Compound & Space group & Method & Result & measured \\
\hline
AgAsO$_6$Te & P312 & r2SCAN meta-GGA & density 5.82 g/cm³; cohesive energy 3.77 eV/atom & - \\
half-Heusler MnNiSb & F-43m & r2SCAN meta-GGA & density 7.65 g/cm³; energy above competing phases -120 meV/atom; cohesive energy 3.86 eV/atom; states at Fermi level 0.29 per eV per atom & density = 7530 kg/m³ (C1_b half-Heusler) \\
CaCuSr & Fmmm & DFT (PBE) & density 3.29 g/cm³; energy above competing phases 84 meV/atom; cohesive energy 2.37 eV/atom; states at Fermi level 0.81 per eV per atom & - \\
CaF$_6$NaY & P312 & r2SCAN meta-GGA & density 3.22 g/cm³; energy above competing phases 111 meV/atom; cohesive energy 5.38 eV/atom & - \\
MgF$_2$·5H$_2$O & P-1 & r2SCAN+D3 & density 1.80 g/cm³; energy above competing phases 34 meV/atom & - \\
CeMgNi$_4$ & F-43m & r2SCAN meta-GGA & density 7.86 g/cm³; energy above competing phases -40 meV/atom; cohesive energy 4.38 eV/atom; states at Fermi level 0.28 per eV per atom & - \\
4H hexagonal perovskite barium germanate & - & r2SCAN meta-GGA & density 6.70 g/cm³; energy above competing phases 109 meV/atom; cohesive energy 5.28 eV/atom & BaGeO3 (hexagonal): density = 4.73 g/cm³ \\
AgO$_2$ & P4$_2$/mnm & DFT (PBE) & density 6.43 g/cm³; energy above competing phases 390 meV/atom; cohesive energy 2.60 eV/atom; states at Fermi level 0.57 per eV per atom & - \\
ZrN & Pm-3m & r2SCAN meta-GGA & density 7.73 g/cm³; cohesive energy 6.26 eV/atom; states at Fermi level 0.55 per eV per atom & ZrN (Fm-3m): density = 7.32 g/cm³ (theoretical density); ZrN (NaCl type, Fm-3m): cohesive energy = 7.52 eV per atom \\
LiCoO2 & Pna2_1 & r2SCAN meta-GGA & density 3.80 g/cm³; energy above competing phases 177 meV/atom; cohesive energy 4.57 eV/atom & LiCoO2 (R-3m): density = 5.1 g/cm³ \\
γ-triphosphorus pentanitride & Imm2 & r2SCAN meta-GGA & density 3.61 g/cm³; energy above competing phases 88 meV/atom; cohesive energy 4.60 eV/atom & density = 3.65 g/cm³ (γ) \\
Sr5CaPb3 & P4/nmm & r2SCAN meta-GGA & density 4.79 g/cm³; energy above competing phases 43 meV/atom; cohesive energy 2.86 eV/atom & - \\
LaMn$_2$Ni$_3$ & P6/mmm & r2SCAN meta-GGA & density 7.43 g/cm³; energy above competing phases 44 meV/atom; cohesive energy 4.30 eV/atom; states at Fermi level 0.57 per eV per atom & - \\
D019 Co$_3$V & - & r2SCAN meta-GGA & density 8.66 g/cm³; energy above competing phases 38 meV/atom; cohesive energy 4.75 eV/atom; states at Fermi level 0.89 per eV per atom & - \\
MoNbO$_6$Sr$_2$ & P2$_1$/c & r2SCAN meta-GGA & density 5.91 g/cm³; energy above competing phases 15 meV/atom; cohesive energy 6.17 eV/atom; states at Fermi level 0.13 per eV per atom & - \\
Ag$_2$F$_7$Fe$_3$O$_2$ & Ima2 & r2SCAN+U & density 5.11 g/cm³; energy above competing phases 31 meV/atom & - \\
disilyl telluride (Si$_2$H$_6$Te) & P2$_1$ & r2SCAN+rVV10 & density 2.21 g/cm³; cohesive energy 2.92 eV/atom & - \\
Ag3Tl3P2 & R-3m & r2SCAN+rVV10 & density 8.73 g/cm³; cohesive energy 2.87 eV/atom; states at Fermi level 0.065 per eV per atom & - \\
B$_4$Co$_4$Ho & P4$_2$/nmc & DFT (PBE) & density 8.48 g/cm³; energy above competing phases 10 meV/atom; states at Fermi level 0.66 per eV per atom & - \\
AlBa$_2$O$_6$W & Fm-3m & r2SCAN meta-GGA & density 7.73 g/cm³; energy above competing phases 107 meV/atom; cohesive energy 6.19 eV/atom; states at Fermi level 0.20 per eV per atom & - \\
F$_5$MnNa & C2/c & r2SCAN meta-GGA & density 3.08 g/cm³; energy above competing phases 22 meV/atom; cohesive energy 4.03 eV/atom & - \\
AgKO$_2$ & P2$_1$/c & r2SCAN+rVV10 & density 5.01 g/cm³; energy above competing phases 82 meV/atom; cohesive energy 3.19 eV/atom & - \\
Cl$_4$O$_3$Ta$_2$ & C2/m & r2SCAN+rVV10 & density 4.86 g/cm³; energy above competing phases 23 meV/atom; cohesive energy 5.72 eV/atom & - \\
Ba$_2$Mn$_3$Sb$_2$Te$_2$ & P-4m2 & r2SCAN meta-GGA & density 5.57 g/cm³; energy above competing phases 78 meV/atom; cohesive energy 3.57 eV/atom & - \\
Sm2WSiO8 & I-4m2 & r2SCAN meta-GGA & density 6.30 g/cm³; energy above competing phases 60 meV/atom & - \\
CuHg2GaTe4 & I-42m & r2SCAN meta-GGA & density 6.95 g/cm³; cohesive energy 2.35 eV/atom; states at Fermi level 0.001 per eV per atom & - \\
MnCrOF5 & P1 & r2SCAN+rVV10 & density 4.04 g/cm³; cohesive energy 4.54 eV/atom & - \\
Fe$_2$Mn$_3$NaS$_6$ & C2 & r2SCAN meta-GGA & density 3.20 g/cm³; energy above competing phases 30 meV/atom; cohesive energy 4.08 eV/atom; states at Fermi level 0.23 per eV per atom & - \\
RbAuSe & Cmcm & r2SCAN+rVV10 & density 6.39 g/cm³; energy above competing phases -43 meV/atom; cohesive energy 3.26 eV/atom & - \\
VMn2H6 & Immm & r2SCAN meta-GGA & density 4.45 g/cm³; energy above competing phases 0 meV/atom; cohesive energy 2.92 eV/atom; states at Fermi level 0.15 per eV per atom & - \\
Ag$_8$Ga$_5$Mg$_3$ & Pm-3m & r2SCAN meta-GGA & density 7.81 g/cm³; energy above competing phases 44 meV/atom; cohesive energy 2.69 eV/atom; states at Fermi level 0.21 per eV per atom & - \\
AgMnO2 & C2/m & r2SCAN+U & density 6.42 g/cm³; energy above competing phases -13 meV/atom & - \\